Calculated properties

Formula; Space group; Method; Result
orthorhombic As2 Ca1 Ni1; #63; DFT-r2SCAN; "principal EFG component Vzz at the Ca site 0.60 ×10²¹ V/m²; EFG asymmetry parameter η at the Ca site 0.38; magnitude of the Ca quadrupole coupling constant 0.589 MHz; highest ν_NQR(Ca) 0.124 MHz; principal EFG component Vzz at the Ni site 2.44 ×10²¹ V/m²; EFG asymmetry parameter η at the Ni site 0.29"
Mg3TiPt12; P4/mmm; DFT-r2SCAN; "principal EFG component Vzz at the Ti site -0.44 ×10²¹ V/m²; EFG asymmetry parameter η at the Ti site 0.00; magnitude of the Ti quadrupole coupling constant 2.61 MHz; highest ν_NQR(Ti) 0.559 MHz"
trigonal F6 Hg1 K2; #164; DFT-r2SCAN; "principal EFG component Vzz at the K site -1.00 ×10²¹ V/m²; EFG asymmetry parameter η at the K site 0.01; magnitude of the K quadrupole coupling constant 1.46 MHz; highest ν_NQR(K) 0.728 MHz; principal EFG component Vzz at the F site 20.6 ×10²¹ V/m²; EFG asymmetry parameter η at the F site 0.05"
monoclinic Ca1 O12 Sr3 V4; #10; r2SCAN+U; "principal EFG component Vzz at the Ca site 1.40 ×10²¹ V/m²; EFG asymmetry parameter η at the Ca site 0.86; magnitude of the Ca quadrupole coupling constant 1.38 MHz; highest ν_NQR(Ca) 0.272 MHz"
monoclinic Se4 Tc1 V1; #8; r2SCAN+rVV10; "principal EFG component Vzz at the V site -4.44 ×10²¹ V/m²; EFG asymmetry parameter η at the V site 0.59; magnitude of the V quadrupole coupling constant 5.59 MHz; highest ν_NQR(V) 1.15 MHz; principal EFG component Vzz at the Tc site -11.3 ×10²¹ V/m²; EFG asymmetry parameter η at the Tc site 0.85"
trigonal RbAlW2O8 (rubidium aluminium tungstate); #164; DFT-r2SCAN; "principal EFG component Vzz at the Rb site -3.66 ×10²¹ V/m²; EFG asymmetry parameter η at the Rb site 0.00; magnitude of the Rb quadrupole coupling constant 11.8 MHz; highest ν_NQR(Rb) 5.91 MHz; principal EFG component Vzz at the Al site -0.048 ×10²¹ V/m²; EFG asymmetry parameter η at the Al site 0.00"
rhombohedral Fe8 Ti1 Zr3; #160; DFT-r2SCAN; "principal EFG component Vzz at the Ti site -0.09 ×10²¹ V/m²; EFG asymmetry parameter η at the Ti site 0.00; magnitude of the Ti quadrupole coupling constant 0.521 MHz; highest ν_NQR(Ti) 0.112 MHz"
NiRhSi; P4/nmm; DFT-r2SCAN; "principal EFG component Vzz at the Si site -1.98 ×10²¹ V/m²; EFG asymmetry parameter η at the Si site 0.00"
monoclinic Ba6 Co4 O15 Y2; #13; r2SCAN+U; "principal EFG component Vzz at the Y site 5.45 ×10²¹ V/m²; EFG asymmetry parameter η at the Y site 0.85"
tetragonal Al1 V1 W2; #131; DFT-r2SCAN; "principal EFG component Vzz at the Al site -0.88 ×10²¹ V/m²; EFG asymmetry parameter η at the Al site 0.96; magnitude of the Al quadrupole coupling constant 3.13 MHz; highest ν_NQR(Al) 0.833 MHz"
orthorhombic Al9 Nb2 Y3; #71; DFT-r2SCAN; "principal EFG component Vzz at the Nb site 9.26 ×10²¹ V/m²; EFG asymmetry parameter η at the Nb site 0.55; magnitude of the Nb quadrupole coupling constant 71.7 MHz; highest ν_NQR(Nb) 11.6 MHz"
trigonal Ga2 Mg1 Pt2 Y1; #164; DFT-r2SCAN; "principal EFG component Vzz at the Ga site 11.4 ×10²¹ V/m²; EFG asymmetry parameter η at the Ga site 0.00; magnitude of the Ga quadrupole coupling constant 47.3 MHz; highest ν_NQR(Ga) 23.6 MHz"